crystal & system & functional & remark & result \\
\hline
SiH$_{3}$Cl on Co/Si-terminated CoSi(100) & - & r2SCAN+rVV10//rev-vdW-DF2 & the same calculation in rev-vdW-DF2 missed its lab check; the slab's lower magnetic state isn't used & E$_{ads}$ (negative if bound) -1.78 eV; energy of formation from SiH$_{4}$(g), HCl(g) and H$_{2}$(g) -2.57 eV \\
amorphous InGaZnO4 of low density (5.24 g/cm³) & Ga atom (bonded to 4 O; 3.32 Å from the defect) at an O vacancy holding two H (charge 0; as two H on metals; the missing O was bonded to 2 In and 2 Zn; nearest metals Zn at 2.1 Å, In at 2.2 Å, Zn at 2.6 Å, In at 3.2 Å and Ga at 3.4 Å) & LAK on r2SCAN geometries & such values missed their lab check; a learned potential made the glass; includes a lasting rearrangement of the glass & ⁷¹Ga quadrupole coupling C_Q (eQV_zz/h) 33.5 MHz \\